{"formula": "amorphous Ga-Zn mixed oxide with a molar Ga-to-Zn ratio of 2:1", "case": "O atom (bonded to 2 Ga and 1 Zn; 3.45 Å from the defect) at an O vacancy (charge 0; the missing O was bonded to 2 Ga and 1 Zn; nearest metals Ga at 1.4 Å, Zn at 1.7 Å, Ga at 1.8 Å, Zn at 3.3 Å and Ga at 3.5 Å)", "xc": "DFT (r2SCAN)", "remark": "not checked against measurements; a learned potential made the glass; with the core hole its sign may differ", "initial-state O 1s binding-energy shift (relative to its element's mean in the defect-free film) [eV]": -0.57, "initial-state O 1s binding-energy shift (relative to the same atom without the defect) [eV]": -0.13}
{"formula": "amorphous Ga-Zn mixed oxide with a molar Ga-to-Zn ratio of 1:1", "case": "O atom (bonded to 1 Ga and 3 Zn; 2.82 Å from the defect) at an O vacancy holding one H (charge +1; as H on metal; the missing O was bonded to 2 Ga and 1 Zn; nearest metals Ga at 1.5 Å, Ga at 2.1 Å, Zn at 2.3 Å, Ga at 3.3 Å and Ga at 3.4 Å)", "xc": "DFT (r2SCAN)", "remark": "not checked against measurements; a learned potential made the glass; without the cell's charged background, about 0.2 eV higher per unit of positive charge; with the core hole its sign may differ", "initial-state O 1s binding-energy shift (relative to its element's mean in the defect-free film) [eV]": 0.07, "initial-state O 1s binding-energy shift (relative to the same atom without the defect) [eV]": 0.06}
{"formula": "amorphous Ga-Zn mixed oxide with a molar Ga-to-Zn ratio of 5:1", "case": "O atom (bonded to 3 Ga and 1 Zn; 3.02 Å from the defect) at interstitial H (charge -1; as H on metal; nearest metals Ga at 1.6 Å, Ga at 2.7 Å, Ga at 3.2 Å, Ga at 3.2 Å and Zn at 3.4 Å)", "xc": "DFT (r2SCAN)", "remark": "not checked against measurements; a learned potential made the glass; usually not the lowest form at this charge; includes a lasting rearrangement of the glass; without the cell's charged background, about 0.2 eV higher per unit of positive charge; with the core hole its sign may differ", "initial-state O 1s binding-energy shift (relative to its element's mean in the defect-free film) [eV]": -0.27, "initial-state O 1s binding-energy shift (relative to the same atom without the defect) [eV]": -0.11}
{"formula": "amorphous In-Ga mixed oxide with a molar In-to-Ga ratio of 2:1", "case": "O atom (neighbours In at 2.08 Å (which has 5 O), In at 2.18 Å (6 O), In at 2.18 Å (6 O), In at 2.25 Å (6 O)), pristine, quenched model 4", "xc": "DFT (r2SCAN)", "remark": "not checked against measurements; a learned potential made the glass", "initial-state O 1s binding-energy shift (relative to its element's mean in the defect-free film) [eV]": 0.45}
{"formula": "amorphous In-Ga oxide (In:Ga = 1:2)", "case": "O atom (bonded to 2 In and 1 Ga; 2.64 Å from the defect) at interstitial H (charge +1; as a hydroxyl; nearest metals Ga at 2.5 Å, Ga at 2.7 Å, Ga at 2.7 Å, In at 2.7 Å and Ga at 3.3 Å)", "xc": "DFT (r2SCAN)", "remark": "not checked against measurements; a learned potential made the glass; without the cell's charged background, about 0.2 eV higher per unit of positive charge; with the core hole its sign may differ", "initial-state O 1s binding-energy shift (relative to its element's mean in the defect-free film) [eV]": -0.40, "initial-state O 1s binding-energy shift (relative to the same atom without the defect) [eV]": 0.31}
{"formula": "a-InGaZnO (In:Ga:Zn = 1:4:1)", "case": "O atom (bonded to 3 Ga; 3.65 Å from the defect) (the lower in shift of 2 such) at an O vacancy holding two H (charge +2; as one H on metal and a hydroxyl; the missing O was bonded to 2 Ga and 1 Zn; nearest metals Ga at 1.9 Å, Ga at 2.2 Å, Zn at 2.6 Å, Ga at 3.0 Å and Ga at 3.6 Å)", "xc": "DFT (r2SCAN)", "remark": "not checked against measurements; a learned potential made the glass; without the cell's charged background, about 0.2 eV higher per unit of positive charge; with the core hole its sign may differ", "initial-state O 1s binding-energy shift (relative to its element's mean in the defect-free film) [eV]": 0.09, "initial-state O 1s binding-energy shift (relative to the same atom without the defect) [eV]": 0.16}
{"formula": "amorphous InGaZnO4 (cooled at 3 K/ps)", "case": "O atom (bonded to 1 In and 2 Ga; 3.45 Å from the defect) at interstitial H (charge -1; as a hydroxyl; nearest metals Zn at 2.5 Å, In at 2.5 Å, Zn at 2.5 Å, In at 2.6 Å and Zn at 2.6 Å)", "xc": "DFT (r2SCAN)", "remark": "not checked against measurements; a learned potential made the glass; it may ionize in a larger cell; metals trap two of the electrons, and in HSE06 such forms are almost never as stable as charge +1; includes a lasting rearrangement of the glass; without the cell's charged background, about 0.2 eV higher per unit of positive charge; with the core hole its sign may differ", "initial-state O 1s binding-energy shift (relative to its element's mean in the defect-free film) [eV]": 0.21, "initial-state O 1s binding-energy shift (relative to the same atom without the defect) [eV]": -0.29}